Simulation summary

Calculations on an MFM capacitor at V = 0 (film: Pca21 Hf0.5Zr0.5O2 (001), both electrodes: W (110)) (film 8 cation planes thick, ordered alloying, bcc W at the film's in-plane lattice constant, sharp monodomain, cubic fluorite reference for P, P oriented bottom to top, one H interstitial between cation planes 7 and 8 (bottom-up count), one per 79 Å², neutral supercell, planes counted from the interface at the tail of the polarization) with r²SCAN+rVV10 (remark: not checked against measurements) yield a defect-induced band shift relative to the Fermi level in cation plane 1 of -0.03 eV, a defect-induced band shift relative to the Fermi level in cation plane 2 of -0.08 eV, a defect-induced band shift relative to the Fermi level in cation plane 3 of -0.12 eV, a defect-induced band shift relative to the Fermi level in cation plane 4 of -0.16 eV, a defect-induced band shift relative to the Fermi level in cation plane 5 of -0.21 eV and a defect-induced band shift relative to the Fermi level in cation plane 6 of -0.26 eV.
With r²SCAN+rVV10, we obtain for an MFM capacitor at V = 0 (film: Pca21 HfO2 (111), both electrodes: Ru (0001)) (6 cation planes thick, hcp Ru strained to fit the film, abrupt single-domain model, polarization counted from cubic fluorite, polarized from bottom to top, with one O vacancy just under cation plane 6 from the bottom (by its place in the cubic fluorite), on a site that is fourfold in the bulk, one per 45 Å², neutral cell, planes counted from the interface that the polarization points away from) (remark: not checked against measurements; the vacancy moved to another sort of site, and these values are for that one) a defect-induced band shift relative to the Fermi level in cation plane 1 of -0.01 eV, a defect-induced band shift relative to the Fermi level in cation plane 2 of -0.03 eV, a defect-induced band shift relative to the Fermi level in cation plane 3 of -0.04 eV, a defect-induced band shift relative to the Fermi level in cation plane 4 of -0.05 eV, a defect-induced band shift relative to the Fermi level in cation plane 5 of -0.10 eV and a defect-induced band shift relative to the Fermi level in cation plane 6 of 0.07 eV.